DFT results

With r2SCAN+rVV10, we obtain for tetrakis(dimethylamido)hafnium adsorbed on a full inhibitor layer of (3-aminopropyl)triethoxysilane (bound by APTES + H* → SiC7H18NO2* + C2H6O; 1.7 per nm²), less one molecule per cell, on amorphous HfO2 with 6.7 OH per nm² (1.19 nm² cell) (remark: one patch of a glass that a learned potential made; the reference layer relaxed to a lower form) a d$_{min}$(N_molecule–H_surface) of 1.68 Å, a d$_{min}$(Hf_molecule–O_surface) of 2.28 Å, an elevation of the precursor's Hf above the highest non-hydrogen atom of the undisturbed layer of -0.1 Å and a net molecular charge in the adsorbed state (Bader partitioning) of 0.04 e.
With r2SCAN+rVV10, we obtain for bis(N,N'-diisopropylacetamidinato)cobalt adsorbed on amorphous Si3N4 with 4.3 NH2 and 4.3 NH per nm² (2.33 nm² cell) (remark: one patch of a glass that a learned potential made; the slab has a lower form) a d$_{min}$(N_molecule–H_surface) of 2.15 Å and a net molecular charge in the adsorbed state (Bader partitioning) of -0.01 e.